[SevenNet-0 (machine-learned potential)] Co3Ga2Al2 (R-3m): shear modulus (Hill average) = 46.71 GPa, Young's modulus (Hill average) = 127.1 GPa, elastic constant C11 = 230.4 GPa, elastic constant C12 = 123.3 GPa, elastic constant C13 = 101.8 GPa, elastic constant C33 = 252.5 GPa
[r2SCAN] Hf-V-Mo compound Hf3V8Mo (Cm), neutral hafnium vacancy (next to 3 Hf, 1 Mo and 12 V), 36-atom cell, μi = μi(pure element): defect formation energy = 4.06 eV
[r2SCAN] RuIrO4 (ruthenium iridium oxide) (Cmmm), (010) slab, 9.5 Å thick: density of states within about 0.2 eV of the Fermi level = 0.541 states/eV per atom
[HSE06] Ni2Zn2Ge (nickel zinc germanide) (P-3m1), (10-10) slab, 3.4 Å thick (remark: doubtful: it includes the strain energy of another functional's geometry): surface energy = 1.64 J/m2
[HSE06] Nb6CS7 (P1), close pair: calculated gap between filled and empty levels = 0.000 eV
[r2SCAN-L] TiHfTaSe6 (P3m1), neutral Ta interstitial, 36-atom cell: density of states within about 0.4 eV of the Fermi level = 0.444 states/eV per atom
[HSE12] MgCu5 (F-43m), neutral Cu vacancy (6-fold site), 48-atom cell: density of states within about 0.4 eV of the Fermi level = 0.253 states/eV per atom
[PBEsol] K2UO4 (potassium uranium oxide) (I4/mmm), (001) slab, 6.6 Å thick: electron affinity = 1.95 eV